Calculated properties

Calculations on a lone CH$_{4}$ molecule on free-standing 2D h-BN with an 16-atom vacancy of four rings in a pyrene arrangement, the pore rim of 10 atoms each carrying one H (the relaxed defect's two sides differ, and one is called the upper, in its physisorption well on the way in from above) with HSE06-D3(BJ) on r²SCAN+rVV10 geometries yield a calculated gap between the filled and empty levels at Γ (in a periodic sheet of 122 atoms) of 5.78 eV.